Simulation summary

Compound; Symmetry; Case; Method; Remark; Result
monoclinic HfO2; -; F atom occupying an O lattice site (F_O), charge state +1, at the O site coordinated by 3 Hf at 2.04–2.14 Å; r²SCAN; such values missed their lab check; "initial-state ΔBE(O 1s) vs. defect-free crystal (single atom at r = 3.3 Å from defect center) 0.22 eV; initial-state ΔBE(O 1s) vs. defect-free crystal (single atom at r = 3.6 Å from defect center) 0.26 eV; initial-state O 1s core-level binding-energy shift relative to the perfect crystal (single atom 4.0 Å from the defect center, lower value of the 2 inequivalent sites at that distance) 0.31 eV; O 1s BE(defective) − BE(pristine), initial state only, single atom, higher-valued of 2 kinds of site at 4.0 Å from the defect centre 0.37 eV; initial-state O 1s core-level binding-energy shift relative to the perfect crystal (single atom 4.2 Å from the defect center, lower value of the 2 inequivalent sites at that distance) 0.34 eV; O 1s BE(defective) − BE(pristine), initial state only, single atom, higher-valued of 2 kinds of site at 4.2 Å from the defect centre 0.42 eV"
free-standing (001) slab of polar orthorhombic (Pca21) Hf0.5Zr0.5O2 with 6 cation layers; -; polar axis c, Hf and Zr in alternate planes, 1×2 cell, with 2 × (OH⁻ added on the positive face and H⁺ added on the negative face), doped with 2 N for O and 1 O vacancy per 53 Å² cell, dopants in the outermost cation layer at the polarization's negative face; r2SCAN+rVV10; "not checked against measurements; includes a lasting rearrangement of the host"; "minimum N–oxygen vacancy separation 4.09 Å; shortest N–N distance 3.31 Å; shortest distance from O vacancy to N 2.37 Å; mean per-bond change in bond vector at large distances from the dopants 0.01 Å"
F_O at the 180° domain wall on (010) in polar orthorhombic Hf0.5Zr0.5O2 (space group Pca2_1); -; tetragonal distortion in phase across the boundary, polar layers not offset, cation planes alternating along the c axis, net charge +1, defect at nonpolar parent coordinates (0.25, 0.75, 0.25), O site of coordination number 3, 53 Å² of boundary per defect, boundary motion with O confined to its cation tetrahedron; PBEsol on r2SCAN+rVV10 geometries; "not checked against measurements; uncorrected for its images' field, which can attract the wall"; "barrier to the wall stepping through the defect in the more favourable direction 0.174 eV; activation energy for the domain wall to step through the defect (harder direction) 0.195 eV; largest overall uphill energy for the domain wall to get past the defect, easier of the two directions 0.189 eV; overall energy barrier for the domain wall to pass the defect, harder direction 0.198 eV"
an adlayer of N(CH3)2 on Al-terminated γ-TiAl(110); -; 1.37 nm² cell; r2SCAN+rVV10//rev-vdW-DF2; "not checked against measurements; the surface itself rearranges; the slab's lower magnetic state isn't used"; adlayer formation energy per adsorbate at 6.6 nm⁻², from CH4(g), NH3(g) and H2(g) 1.98 eV
an O vacancy in amorphous In-Ga-Zn oxide (In:Ga:Zn = 5:1:6); -; 162-atom sample no. 6; r²SCAN; "a learned potential made the glass; not checked against measurements"; "arithmetic mean of the locally relaxed energies at all O sites, relative to the lowest-energy form found, at charge +2 1.31 eV; standard deviation of the energy over all O sites at charge +2, each only locally relaxed 0.57 eV"
alpha-Al2O3; R-3c; Ge on Al's site next to interstitial H, charge +1, spin 1/2, about C1 symmetry, nucleus: O with 1 H at 0.99 Å and 3 Al at 1.90 to 2.08 Å, 2.45 Å from the atom with the most spin; HSE06; this charge is never the stable one; net p-electron spin within the atom's projector augmented-wave sphere 0.013 electrons
zinc-blende GeSi; F-43m; Al on Ge's site, ordered model, charge -1; HSE06; -; diagonal element of the isotropic on-site force-constant matrix of Al 11.8 eV/Å²
nitrogen incorporated in place of oxygen in an amorphous oxide of In, Ga and Zn in the atomic ratio 1:3:2; -; parent site O, CN = 3: Ga (1.85 Å), In (2.09 Å), In (2.09 Å); DD-PBE0; "a learned potential made the glass; not checked against measurements, and a related check on crystals missed; a single hole may be bound too weakly; one site in one model"; "donor level (+1/0) below E_c 1.13 eV; acceptor level (0/−1) below E_c 1.19 eV; donor level (+1/0) above E_v 2.95 eV; acceptor level (0/−1) above E_v 2.89 eV"
gas-phase reaction MoO2Br2 + CH3OH → MoO2(CH3O)Br + HBr; -; -; PW6B95-D3(BJ)//ωB97X-D3(BJ); the same calculation in ωB97M-V missed its lab check on activation energies; activation enthalpy at 298 K relative to the separated reactants on the singlet surface 36.8 kJ/mol
gas-phase ion-pair formation e⁻ + Ru(acac)2(CO) → Ru(acac)(CO)⁺ + acac⁻ + e⁻; -; acac: acetylacetonato; r2SCAN-D4//ωB97X-D3(BJ); not checked against measurements; thermodynamic threshold energy at 0 K 8.25 eV
heavily Tl-doped In2O3 (Ia-3) with 3.12% substitution on the In sublattice (9.5×10²⁰ cm⁻³); -; ordered array of neutral impurities, 6 nearest-neighbor O, pure host's r2SCAN lattice, local symmetry 2, spin-orbit coupling neglected; HSE06 on r2SCAN geometries; "not checked against measurements; another form is close in energy, and other methods may prefer it"; number of free charge carriers in the host bands per impurity atom 0.00
wurtzite AlN containing 8.33 at.% boron relative to total cations; -; film orientation (0001), -3% biaxial strain, Al44B4N48 simulation cell, one quasi-random structure; LDA; the same calculation in HSE06 missed its lab check; computed energy band gap (counting any defect levels) 4.59 eV